Simulation summary

Within RPBE on r2SCAN+rVV10 geometries, isolated Sc atom on defective free-standing ML 1T-PtS2 (one V_S, upper S sublayer) (remark: not checked against measurements; from below, a trap on the path costs more to leave) is found to have a barrier to pass through the sheet from where it lands (from above) of 1.58 eV and a barrier to pass through the sheet from where it lands (from below) of 1.23 eV.
Mg on Al's site next to Zr on Al's site in wurtzite AlN in P63mc (charge -1, spin 1/2, about Cs symmetry, nucleus: Mg with 4 N at 2.00 to 2.07 Å, part of the defect, 2.94 Å from the atom with the most spin) was studied in DD-PBE0 on HSE06 geometries, where its quadrupole coupling eQVzz/h of ²⁵Mg equals 7.47 MHz and its net spin on the atom (in its Voronoi cell) equals 0.020 electrons.
Within r2SCAN+rVV10, a single aluminum adatom on aluminum (111) with copper on a quarter of the top-layer lattice sites (remark: not checked against measurements; the added element's arrangement is assumed) is found to have a hopping diffusion barrier in the easiest direction of 0.698 eV and a barrier for exchange with a surface atom of 0.419 eV.
Within PBEsol on r2SCAN geometries, Ru diffusing by the vacancy mechanism in Ni2Si (dinickel silicide) in Pnma (at a Ni lattice site with a paired Ni vacancy, cell axes ordered b < a < c, rich limits bounded by the pure elements or by spontaneously forming vacancies, no competing compounds included) (remark: the same calculation in r2SCAN missed its lab check; diffusion in real samples may be far faster) is found to have an activation energy of diffusion with equilibrium vacancies (Ni-rich) of 2.64 eV and an activation energy of diffusion with equilibrium vacancies (Si-rich) of 1.70 eV.
the second activated complex in the rupture of the Si–N bond of Si(NHSiH3)3–NH2 (a cluster mimicking silicon nitride) by NH2O⁻ in aqueous medium (3 further explicit waters, etchant at 1 mol/L, associative path; at this point: H transfer) was studied in B3LYP-D4/C-PCM, where its magnitude of the imaginary frequency equals 625 cm-1.
Within r2SCAN+rVV10, a V_O–2F complex near the a-SiO2/monolayer MoS2 interface (1.8 Å from interface 1 on the amorphous SiO2 side) (remark: one site in one model; not checked against measurements) is found to have a binding energy (positive if bound) relative to 2 free F atoms (charge 0 before and after) of 12.18 eV, a binding energy (positive if bound) relative to 2 free F atoms (Fermi level at mid-gap of monolayer MoS2) of 12.18 eV and a binding energy (positive if bound) relative to 2 free F atoms (Fermi level at the CBM of monolayer MoS2) of 12.18 eV.
heavily doped InSb (F-43m) with 1.56% substitution of Sb by Te ([Te] = 2.3×10²⁰ cm⁻³) (ordered doping with neutral centers, lattice parameters constrained to undoped r2SCAN+rVV10 values, excluding spin-orbit coupling) was studied in TASK on r2SCAN geometries (remark: not checked against measurements; the sampled k-points may miss some valleys), where its Fermi level above the conduction band edge equals 0.900 eV.
the pre-reaction complex of the gas-phase protolysis Al(CH3)3 + CH3C(O)OH → Al(CH3C(O)O)(CH3)2 + CH4 (spin singlet) was studied in ωB97X-D3(BJ), where its entropy at 298 K and 1 bar relative to the separated reactants equals -166.4 J/(mol K) and its total Hirshfeld charge on the first reactant's atoms equals -0.24 e.
Within RPBE//rev-vdW-DF2, the reaction H2* + I* → HI* + H* on Si/Ti-terminated Ti5Si3(0001) (remark: the program warned about an electronic state; the barrier may be too low, as DFT didn't follow the whole path) is found to have an activation barrier from the separately adsorbed reactants of 2.65 eV.
The reaction O-TiBr3* + H2O → O-TiBr2(OH)* + HBr (co-reactant's ligand exchange; following O-H* + TiBr4 → O-TiBr3* + HBr; the grafted Ti is bonded to one O and one OH of the surface) on anatase TiO2(001) ALD starting surface with 4.7 terminal hydroxyls (OH) per nm² (1.28 nm² supercell) was studied in RPBE//r2SCAN+rVV10 (remark: not checked against measurements), where its adsorption energy before reaction (negative if bound) equals 0.14 eV, its reaction energy (from the separated reactants to the separated products) equals 0.21 eV, its reaction energy (from the separated reactants to the separated products, at the best site found) equals 0.20 eV, its reaction energy (from the separated reactants to the adsorbed products, before desorption) equals 0.51 eV and its desorption energy of the gaseous product equals -0.30 eV.
Within transition-state theory on RPBE//r2SCAN+rVV10, the reaction O-H* + Si2Cl6 → O-Si(SiCl3)Cl2* + HCl (first ligand exchange; SiCl3 = trichlorosilyl) on OH-covered a-InGaZnO4 with 6.9 OH nm⁻² (1.16 nm² supercell) (remark: r2SCAN+rVV10 missed its lab check on barriers; a barrierless path may exist; a higher saddle may lie on the way; a lower path may exist; one patch of a glass that a learned potential made) is found to have a log10 of the rate of crossing the barrier in s⁻¹ (from the gas at 1 Torr, per free site, 100 °C) of -12.3, a log10 of the rate of crossing the barrier in s⁻¹ (from the gas at 1 Torr, per free site, 200 °C) of -9.9, a log10 of the rate of crossing the barrier in s⁻¹ (from the gas at 1 Torr, per free site, 300 °C) of -8.2 and a log10 of the rate of crossing the barrier in s⁻¹ (from the gas at 1 Torr, per free site, 400 °C) of -7.1.
Within r2SCAN+rVV10, a shorted capacitor of tetragonal (P4mm) KNbO3 (001) between SrO-ended SrNbO3(001) electrodes (17 cation planes thick, ending in NbO2, cubic perovskite SrNbO3 strained to fit the film, started as one domain, polarity named as it started, planes counted from the interface that the polarization points away from) (remark: not checked against measurements; the film split into two opposed domains, so its polarization and field are only means) is found to have a density of states at the Fermi level in cation plane 7 of 0.48 per eV per cation, a density of states at the Fermi level in cation plane 8 of 0.0080 per eV per cation, a density of states at the Fermi level in cation plane 9 of 0.76 per eV per cation, a density of states at the Fermi level in cation plane 10 of 0.011 per eV per cation, a density of states at the Fermi level in cation plane 11 of 0.97 per eV per cation and a density of states at the Fermi level in cation plane 12 of 0.012 per eV per cation.
A C-on-O substitution neighboring a Cu interstitial in α-aluminium oxide in R-3c (charge 0, spin 1/2, about C1 symmetry, nucleus: Al with 5 O at 1.84 to 2.12 Å, 1 C at 1.93 Å and 1 Cu at 2.21 Å, 2.21 Å from the atom with the most spin) was studied in DFT-HSE06 (remark: the isotropic part lacks core polarization), where its isotropic ²⁷Al hyperfine coupling a equals 19.6 MHz and its axial ²⁷Al hyperfine coupling b (A∥ = a + 2b) equals 3.54 MHz.
[Au(C2H7NO)(H2O)3]3+ + C2H7NO = [Au(C2H7NO)2(H2O)]3+ + 2 H2O (aqueous) (ligand, in any protonation state: ethanolamine) was studied in PBE0-D3(BJ)/SMD//B3LYP-D4 with 12 explicit outer waters (remark: the same calculation in ωB97M-V/SMD missed its lab check; the method's mean absolute error on like measurements is 3.3 log units), where its log10 of the binding constant at 25 °C equals 11.9.
An N atom (in C6H17N3Zr; bonded to 2 C and Zr; N-C 1.35 to 1.46 Å, N-Zr 2.10 Å) of the adsorbed product of the step O-Zr(NMe2)3* + H → O-Zr(NMe2)2(NMeCH2)* + H2 (earlier: Zr(NMe2)4 binds at O-H and loses NMe2 as HNMe2) on α-cristobalite SiO2(101) with 4.9 single silanols per nm² (coverage 0.61 per nm²) was studied in r2SCAN on r2SCAN+rVV10 geometries (remark: the product may have lower forms), where its Bader charge of N (ground state) equals -1.35 e, its Bader charge of N (with the core hole, counting its charge) equals -1.25 e and its adsorbate's gain of Bader electrons with the core hole (which overstates the charge transfer) equals 0.12.
Within DD-PBE0 on HSE06 geometries, a C-on-O substitution neighboring a Hf-on-Zr substitution in monoclinic zirconium oxide (charge +3, spin 1/2, on the O site with 3 Zr at a mean 2.09 Å, about C1 symmetry, nucleus: Zr with 6 O at 2.06 to 2.21 Å and 1 C at 2.33 Å, 2.33 Å from the atom with the most spin) (remark: the isotropic part is numerically unsure by about 3 MHz; the isotropic part lacks core polarization) is found to have an isotropic ⁹¹Zr hyperfine coupling a of 0.70 MHz.
Within RPBE, Ta-doped Σ13 (510)[001] symmetric tilt grain boundary in fcc Cu (1 solute atom per 0.98 nm²) (remark: only its sign in r2SCAN was checked against measurements) is found to have a Rice-Wang change in the work of separation per solute atom (negative if embrittling) (solute left where the cleavage finds it) of 1.63 eV.
Within r2SCAN ΔSCF on r2SCAN+rVV10 geometries, a surface Co atom (bonded to 9 Co, and to N of the adsorbate; 0.2 Å above the adsorbate-free surface's top heavy atom) beside intact adsorbed BuNH2 on bare Co(0001) (coverage 1.19 per nm²) (remark: its lab check passed, but had no case like this; about the mean of a spin-split line) is found to have a core-level Co 2p3/2 binding-energy shift (relative to the substrate's own line) of -0.08 eV, an initial-state part of the Co 2p3/2 shift (relative to the substrate's own line) of -0.16 eV and a final-state (screening) part of the Co 2p3/2 shift (relative to the substrate's own line) of 0.08 eV.
Within DFT-HSE06, oxygen vacancy in amorphous In–Ga–Zn–O (In:Ga:Zn = 3:2:1) (averaged over 4 sites with 1 In and 2 Ga around the O site) (remark: a learned potential made the glass; not checked against measurements) is found to have a lowest single-hop barrier (charge +2, the vacancy moves) of 0.95 eV.
a rutile TiO2 supercell (16 formula units) with 2 Y and 1 Mo substituting for Ti atoms (lowest-energy arrangement identified, zero stress, space group P1, ideal rutile cell setting with a ≤ b) was studied in DFT (LDA) (remark: not checked against measurements; the rutile cell is partly reconstructed; the rutile cell can't hold a distortion that may lower it), where its lattice constant a equals 4.584 Å, its lattice constant b equals 4.615 Å, its lattice constant c equals 3.002 Å, its volume per formula unit equals 31.75 Å³ and its largest deviation of a cell angle from 90° equals 0.8 degrees.
An O atom (bonded to 3 In; 3.82 Å from the defect) at an O vacancy holding one H (charge +1; as H on metal; the missing O was bonded to 1 In and 2 Ga; nearest metals Ga at 1.6 Å, In at 2.1 Å, Ga at 2.1 Å, In at 3.5 Å and Ga at 3.7 Å) in amorphous oxide of In and Ga in the atomic ratio 1:1 was studied in DFT-r2SCAN (remark: not checked against measurements; a learned potential made the glass; without the cell's charged background, about 0.2 eV higher per unit of positive charge; with the core hole its sign may differ), where its initial-state O 1s binding-energy shift (relative to its element's mean in the defect-free film) equals -0.28 eV and its initial-state O 1s binding-energy shift (relative to the same atom without the defect) equals 0.02 eV.
B on C's site next to S on C's site in 4H-SiC in P63mc (4H polytype, charge 0, spin 1/2, on the hexagonal site of C and the quasi-cubic site of C, about C1 symmetry, nucleus: Si with 3 C at 1.84 Å and 1 S at 2.28 Å, with the most spin) was studied in DFT-HSE06 (remark: probably depends on the cell's size; the isotropic part lacks core polarization), where its isotropic ²⁹Si hyperfine coupling a equals -45.8 MHz and its axial ²⁹Si hyperfine coupling b (A∥ = a + 2b) equals -27.5 MHz.
A surface Ga atom (bonded to 2 As, and to O of the adsorbate; 0.5 Å below the adsorbate-free surface's top heavy atom) beside reacted H2O2 (split into H2O (on Ga) and O (on As and Ga)) on bare GaAs(110) (coverage 0.74 per nm²) was studied in HSE06 ΔSCF on r2SCAN+rVV10 geometries (remark: its lab check passed, but had no case like this; other products may be lower), where its core-level Ga 2p3/2 binding-energy shift (relative to the substrate's own line) equals 0.52 eV.
A Si atom (bonded to 3 O at 1.57 to 1.67 Å and 1 N at 1.80 Å; 2.1 Å from the defect's centre; 1.1 Å into the amorphous SiO2 from the interface at the N face (000-1) of GaN) at an O vacancy (charge +2; 1.3 Å into the amorphous SiO2 from the interface at the N face (000-1) of GaN) in a stack of SiO2 on polar-face GaN was studied in r2SCAN ΔSCF on HSE06 geometries (remark: atoms' shifts narrowly missed their lab check; one small model of the interface; includes a wider rearrangement of the stack; the frozen core made Si's shifts 12% too large in test molecules), where its core-level Si 2p binding-energy shift (relative to the mean line inside the amorphous SiO2 without the defect) equals 0.02 eV.
A Si vacancy defect in ZrSiO4 (zirconium orthosilicate) in I4_1/amd (total spin moment of 1 μB in the -1 charge state and 0 μB in the -2 charge state, with a metastable structure in the -1 charge state) was studied in DFT-HSE06 (remark: one charge is never the lowest (negative U); such values missed their lab check), where its relaxation energy (charge -1, from the geometry of charge -2) equals 1.74 eV, its Huang Rhys factor (charge -1, from the geometry of charge -2) equals 57, its effective phonon energy (charge -1, along the -1/-2 configuration coordinate) equals 27 meV, its relaxation energy (charge -2, from the geometry of charge -1) equals 1.80 eV, its Huang Rhys factor (charge -2, from the geometry of charge -1) equals 44 and its effective phonon energy (charge -2, along the -1/-2 configuration coordinate) equals 37 meV.
Within DFT-r2SCAN, a Zn atom (bonded to 4 O; 2.27 Å from the defect) at interstitial H (charge +1; as a hydroxyl; nearest metals Zn at 2.3 Å, Zn at 2.4 Å, Zn at 2.5 Å, In at 2.6 Å and Zn at 2.7 Å) in amorphous oxide of In and Zn in the atomic ratio 1:2 (remark: such values missed their lab check; a learned potential made the glass; includes a lasting rearrangement of the glass) is found to have a quadrupole coupling C_Q of ⁶⁷Zn of 30.7 MHz and a field-gradient asymmetry η of 0.44.
An O atom (bonded to 2 In and 1 Ga; 3.96 Å from the defect) at interstitial H (charge -1; as a hydroxyl; nearest metals Ga at 2.4 Å, Ga at 2.5 Å, In at 2.6 Å, Ga at 2.8 Å and In at 3.2 Å) in amorphous phase of In-Ga-Zn-O with 2:3:1 cation stoichiometry was studied in LAK on r2SCAN geometries (remark: such values missed their lab check; a learned potential made the glass; the structure isn't a minimum in HSE06; metals trap two of the electrons, and in HSE06 such forms are almost never as stable as charge +1), where its quadrupole coupling C_Q of ¹⁷O equals 5.16 MHz.
Within r2SCAN+rVV10, a rearranged form of fluorinated hexagonal La2O3(0001), with F, after replacing 5.0 O per nm² by 2 F each (1.20 nm² cell) is found to have a number of broken back bonds in the cell of 0.
Within optB88-vdW//rev-vdW-DF2, the reaction Rh(CH2CHCH2)(CO)2* → Rh(CO)2* + CH2CHCH2* on Si-terminated MnP-type RhSi(011) (axes b < a < c) precovered with 7.6 I per nm² (supercell area of 1.58 nm²) (remark: the same calculation in rev-vdW-DF2 missed its lab check on clean surfaces' barriers; an adsorbed state may be short-lived; the surface itself rearranges; the layer rearranges into a higher form than its reference, and a lower one may exist; only an estimate, as no saddle converged) is found to have an activation barrier from the adsorbed reactant of 2.61 eV.
Within PBE0-D3(BJ)/SMD//B3LYP-D4, the oxidation of the Si-Si bond in the silicon cluster model Si(OH)3-SiH(SiH3)2 by H2O2 in aqueous solution (extra explicit H2O: 3, etchant: 1 mol/L, reaction type: multistep oxidation) (remark: this method missed its lab check) is found to have a Gibbs energy barrier at 25 °C (largest rise from the reactants or any minimum reached first) of 88.0 kJ/mol and a log10 of the Eyring rate per bond in s⁻¹ (25 °C, 1 mol/L of etchant) of -2.6.
Fe on Ge's site in rutile GeO2 in P42/mnm (net spin 4 μB at charge 0 and 5 μB at charge -1, in a metastable form at charge 0) was studied in DFT-HSE06 (remark: such energies were too low in their lab check), where its vertical emission energy if radiative (electron capture at charge 0) equals 1.62 eV, its vertical photoionization energy (electron release from charge -1) equals 3.71 eV, its vertical emission energy if radiative (hole capture at charge -1) equals 0.07 eV and its vertical photoionization energy (hole release from charge 0) equals 2.15 eV.
Within r2SCAN+rVV10, one CH4 molecule in amorphous phase of GeS2 (energetically preferred site in one glass model, centered 2.98 Å from the nearest atom of the unperturbed network, closest approach H–S at 2.77 Å, guest at rest) (remark: a learned potential made the glass) is found to have a harmonic wavenumber of the guest with the glass held still (13th highest mode) of 120 cm-1, a harmonic wavenumber of the guest with the glass held still (14th highest mode) of 100 cm-1 and a harmonic wavenumber of the guest with the glass held still (15th highest mode) of 90 cm-1.